First-principles data

K2S3 (space group Cmc21) by r2SCAN+D3(BJ)-ATM => wavenumber of the lowest-lying optical phonon at the Brillouin zone centre (negative if imaginary) 63.28 cm⁻¹, average high-frequency dielectric constant 3.841, static refractive index n(0) averaged over directions 1.960
SrMnOsO4 (space group I4mm) by MACE-MPA-0 (machine-learned potential) (remark: without LO-TO splitting) => ω<sub>max</sub>(Γ) 814 cm⁻¹